DFT results

Task: estimate the r2SCAN result for LaZrCo10 in #47.
Answer: net magnetization 1.2 μ_B/atom

Task: estimate the r2SCAN result for MgRh5 in Cm.
Answer: net magnetization 0.1 μ_B/atom